Calculated properties

HSE06 predicts that hexagonal La2O3 (P-3m1) has an optical permittivity ε_opt of 4.16, a refractive index n of 2.04, a birefringence Δn of 0.027, a below-bandgap Fresnel reflectance of 0.117 and an electronic polarizability volume of 10.1 Å³ per formula unit. Experimentally, La2O3 (P-3m1) has an electronic permittivity of 4 (refractive index squared) and a refractive index of 2.03 (at 589 nm, only one index listed).

HSE06 predicts that Bi2Si3O9 (P63/m) has an optical permittivity ε_opt of 3.29, a refractive index n of 1.81, a birefringence Δn of 0.051, a below-bandgap Fresnel reflectance of 0.083 and an electronic polarizability volume of 19.9 Å³ per formula unit.